- L12 MnPt3, Ti(Mn), 1 in every 8 substituted: DFT (PBEsol) unit-cell parameter a 3.875 angstrom, average distance from the dopant site to its 12 nearest neighbors 2.732 angstrom, per-atom volume change ΔV/V0 0.236 %
- Cu2ZnSnS4 (I-4), Ca substituting for Sn, 1 in 4: DFT (r2SCAN) unit-cell parameter a 5.417 angstrom, unit-cell parameter c 10.96 angstrom, average distance from the dopant site to its 4 nearest neighbors 2.646 angstrom, per-atom volume change ΔV/V0 1.384 %